The (100) facet of orthorhombic H2MnOCl2 in Pnma (13.3 Å film) was studied in N12, where its total magnetic moment per atom equals 0.83 μB per atom.
The (001) facet of tetragonal FeZn2 in I41/amd (10.9 Å film) was studied in PBEsol, where its total magnetic moment per atom equals 0.70 μB per atom.
Within HISS, the (11-20) facet of trigonal Co2PtNiCu4 in P3m1 (6.4 Å film) is found to have a total magnetic moment per atom of 0.67 μB per atom.
Within HSE06, the (100) facet of tetragonal YCo4Sn6 in I-42m (9.9 Å film) is found to have a total magnetic moment per atom of 0.46 μB per atom.
The (001) surface of Nb4CrN5 in I4/m (6.5 Å film) was studied in r2SCAN, where its total magnetic moment per atom equals 0.35 μB per atom.
Within PBEsol, the (001) facet of monoclinic CrPd2Au6 in C2/m (6.1 Å film) (remark: not the ground state) is found to have a total magnetic moment per atom of 0.42 μB per atom.
Within PBEsol, monoclinic Ta2CrFeRu2 in C2/m is found to have a total magnetic moment per atom of 0.18 μB per atom.
A thin film exposing the (11-20) face of Fe6Co (about 10 Å thick ({321} on the underlying cubic axes), with Al for the outermost Fe) was studied in HSE06, where its total magnetic moment per atom equals 2.25 μB per atom.
Within HSE06, a thin film exposing the (100) face of Ir3Co (about 8 Å thick, with Ni for the outermost Co) is found to have a total magnetic moment per atom of 0.65 μB per atom.
Within vdW-DF-cx, a thin film exposing the (10-10) face of MnNi5 (about 7 Å thick ({11-20} on the underlying hexagonal axes)) is found to have a total magnetic moment per atom of 1.08 μB per atom.
A thin film exposing the (010) face of Co5Pt6Cu (about 11 Å thick ({110} on the underlying tetragonal axes), with Ni for the outermost Co) was studied in r2SCAN (remark: doubtful: the cell isn't fully relaxed), where its total magnetic moment per atom equals 0.85 μB per atom.
The (110) surface of MnRuNiAl in F-43m (8.2 Å film) was studied in PBEsol, where its total magnetic moment per atom equals 0.87 μB per atom.
Within LDA, the (100) facet of tetragonal Co4Ni5 in I4/mmm (7.4 Å film) is found to have a total magnetic moment per atom of 1.12 μB per atom.
Within r2SCAN, the (10-10) facet of trigonal LiTl2TiCl6 in P-3m1 (5.9 Å film) is found to have a total magnetic moment per atom of 0.10 μB per atom.
Within PBEsol, the (100) facet of triclinic VO2 (vanadium dioxide) in P-1 (4.6 Å film) is found to have a total magnetic moment per atom of 0.33 μB per atom.
The (10-10) facet of trigonal RuCo3 in P-3m1 (4.4 Å film) was studied in r2SCAN, where its total magnetic moment per atom equals 1.46 μB per atom.
The (110) facet of monoclinic K2RuBr6 in C2/m (11.7 Å film) was studied in BLYP, where its total magnetic moment per atom equals 0.22 μB per atom.
The (11-20) surface of Ir2BiO6 in P-31m (5.3 Å film) was studied in HISS (remark: not the ground state), where its total magnetic moment per atom equals 0.11 μB per atom.
Within WC, a (001) film of GdP (about 8 Å thick) is found to have a total magnetic moment per atom of 3.50 μB per atom.
The (110) facet of bcc iron in Im-3m (11.8 Å film) was studied in HSE06, where its total magnetic moment per atom equals 2.80 μB per atom.
Within HSE06, the (110) facet of orthorhombic Rb2Co2NiS4 in Fmmm (9.8 Å film) is found to have a total magnetic moment per atom of 0.33 μB per atom.
Within r2SCAN, the (110) surface of RhCo in I41/amd (9.0 Å film) is found to have a total magnetic moment per atom of 1.52 μB per atom.
The (10-11) surface of Sc6ReO12 in R-3 (11.7 Å film) was studied in HSE06, where its total magnetic moment per atom equals 0.05 μB per atom.
Within HSE06, a thin film exposing the (100) face of CaCuP2 (about 10 Å thick (on the ordered crystal's own axes), with La for the outermost Ca) is found to have a total magnetic moment per atom of 0.03 μB per atom.